Simulation summary

Mg2GeO4 (I-42d) | PBEsol | lowest zone-center optical phonon frequency (negative if imaginary): 100.6 1/cm | orientationally averaged electronic relative permittivity ε_r,∞: 3.034 | mean long-wavelength refractive index: 1.742 | extraordinary minus ordinary refractive index: -0.015; vs experiment: Mg2GeO4 (spinel, Fd-3m): refractive index = 1.768 (at 589 nm)
Mn2Rh3Ge (#164) | PBEsol | lowest zone-center optical phonon frequency (negative if imaginary): 146.1 1/cm
Mg2Y3Tl (#164) | SevenNet-l3i5 (machine-learned potential) | lowest zone-center optical phonon frequency (negative if imaginary): 57.55 1/cm
Nb6MgPd3 (#38) | PBEsol | lowest zone-center optical phonon frequency (negative if imaginary): 45.50 1/cm
LaKSeTe (R3m) | PET-OMat-S (machine-learned potential) | lowest zone-center optical phonon frequency (negative if imaginary): 81.99 1/cm
Pt5GeP (#123) | PBEsol | lowest zone-center optical phonon frequency (negative if imaginary): 44.83 1/cm
Zn3S2Se (#186), at p = 2 GPa | PBEsol | lowest zone-center optical phonon frequency (negative if imaginary): 33.73 1/cm | orientationally averaged electronic relative permittivity ε_r,∞: 6.392 | mean long-wavelength refractive index: 2.528
BaPtSi3 (#107) | PBEsol | lowest zone-center optical phonon frequency (negative if imaginary): 117.2 1/cm
Ag3In2 (#164) | r2SCAN | lowest zone-center optical phonon frequency (negative if imaginary): 51.59 1/cm
C8H12 (#15), at p = 4 GPa | rVV10 | lowest zone-center optical phonon frequency (negative if imaginary): 102.3 1/cm
Sc4Si2N (I4/mmm) | PET-OMat-S (machine-learned potential) | lowest zone-center optical phonon frequency (negative if imaginary): 134.5 1/cm
Ba2GaNbO6 (#123), uniaxially strained by -2.4% along [100] | HSE06 | lowest zone-center optical phonon frequency (negative if imaginary): -165.8 1/cm